compound & space group & functional & result \\
\hline
KInCr2F10 & Pmma & PBE+U & cell parameter a 7.749 angstrom; unit cell dimension b 7.661 angstrom; c-axis lattice parameter 6.444 angstrom \\
Y3Sc2In3N8 & Cm & r2SCAN & cell parameter a 21.98 angstrom; unit cell dimension b 3.349 angstrom; c-axis lattice parameter 5.737 angstrom; volumetric mass density 6.427 g/cm3; mean distance to the closest neighbouring atom 2.321 angstrom; conventional unit-cell parameter β 95.66 deg \\